Crystal & Symmetry & System & Method & Remark & Result \\
\hline
Ti(CH3)2Cp adsorbed on Si-terminated TiSi(210) (axes b < c < a) & - & - & rev-vdW-DF2 & this method missed its lab check & energy of formation from Ti(s), CH4(g) and H2(g) 4.55 eV \\
cubic tungsten & Im-3m & He at an interstitial site, most stable site, He next to 4 W & r2SCAN & - & smallest ħω of the three localized He modes in a rigid host lattice 59 meV; intermediate ħω of the three localized He modes in a rigid host lattice 59 meV; highest of the three localised-mode energies of helium (frozen host) 62 meV \\
the gas-phase dissociative electron attachment e⁻ + TiI → Ti + I⁻ & - & - & ωB97M-V//ωB97X-D3(BJ) & not checked against measurements; a ground state's spin is unsure & minimum energy thermochemically required for the reaction at 0 K -0.08 eV \\
Al2O3 (amorphous) contacted on both sides by TiN(001) & - & Al atom (bonded to 5 O at 1.94 to 2.08 Å and 1 N at 2.04 Å; 2.3 Å into the amorphous Al2O3 from the electrode's outer plane) in a stack & LAK ΔSCF on r²SCAN geometries & atoms' shifts narrowly missed their lab check; one small model of the interface; the stack has a lower, rebuilt form; the oxide's binding energies are probably too high & Al 2p core-electron binding energy (CEBE) from the Fermi level, with one-line calibration to experiment 76.31 eV \\